Relaxed structures from a DFT study of the gas-phase protolysis Pt(CH3)3Cp + HI → Pt(CH3)3I + CpH

They can include metastable forms and fragments. Learned potentials proposed many of the starting structures.

The products' complex (8 C, 15 H, 1 I and 1 Pt atoms, singlet), relaxed in ωB97X-D3(BJ):
25
pbc="F F F"
Pt 0.917 -0.373 0.574
C 2.529 0.324 1.575
H 2.617 1.418 1.517
H 3.444 -0.153 1.201
H 2.378 0.02 2.625
C 0.032 1.449 0.851
H 0.74 2.286 0.763
H -0.782 1.608 0.129
H -0.379 1.451 1.877
C 1.656 0.505 -1.093
H 2.125 -0.316 -1.655
H 2.403 1.267 -0.838
H 0.837 0.961 -1.663
C -2.508 -0.472 0.298
H -3.432 -1.06 0.455
C -2.523 0.186 -1.053
H -3.221 0.977 -1.337
C -1.559 -0.346 -1.832
H -1.34 -0.079 -2.868
C -0.826 -1.367 -1.063
H -0.089 -2.06 -1.473
C -1.341 -1.421 0.207
H -1.123 -2.203 0.937
I 1.898 -2.846 0.732
H -2.451 0.243 1.135
